With r²SCAN, we obtain for Pt5La6 (space group C2/m, No. 12) a colour CIELAB (L*) of 82, a colour CIELAB (a*) of -5, a colour CIELAB (b*) of 40 and a colour CIELAB (C*) of 41.

With r²SCAN, we obtain for Nb2TaTiC4 (space group P2/m, No. 10) a mean Bader basin volume (Ti) of 8.0 Å³, a mean Bader basin volume (Ta) of 10.6 Å³, a mean Bader basin volume (Nb) of 10.8 Å³ and a mean Bader basin volume (C) of 11.9 Å³.

With r²SCAN, we obtain for Ta2La2O7F2 (space group C2/m, No. 12) an electron density of states mass of 3.6 m_e, an effective density of conduction states at 300 K of 1.7e+20 per cm³, a distance to the next conduction band of 0.32 eV, a hole mass of 2.5 m_e, a hole density of states mass of 5.9 m_e and an effective density of valence states at 300 K of 3.6e+20 per cm³.

Calculations on Pt2PdCr (space group P4/mmm, No. 123) with r²SCAN yield a shear modulus of 79.2 GPa, a Young's modulus of 211 GPa, a Poisson ratio of 0.33, a density of 15.4 g/cm³, a hydrostatic bulk modulus of 209 GPa and a universal anisotropy index of 0.39.

With HSE06, we obtain for V2AmK2RbO8 (space group P-3m1, No. 164) a calculated least direct gap of 3.17 eV.

With r²SCAN+U, we obtain for VRb2O3 (space group Cmcm, No. 63) an electron density of states mass of 1.6 m_e, an effective density of conduction states at 300 K of 5.1e+19 per cm³, a distance to the next conduction band of its spin of 0.26 eV, a distance to the conduction bottom of the other spin of 0.51 eV, a hole mass of 43 m_e and a hole density of states mass of 23 m_e.

Calculations on Y2AgO2 (space group I4/mmm) with r²SCAN yield a mean Bader charge (Ag) of -1.20 e, a mean Bader charge (Y) of 2.04 e and a mean Bader charge (O) of -1.44 e.

Calculations on In3Y2 (space group Cmce, No. 64) with r²SCAN yield a reflectance (450 nm) of 53 %, a reflectance (550 nm) of 50 %, a reflectance (633 nm) of 50 % and a reflectance (650 nm) of 52 %.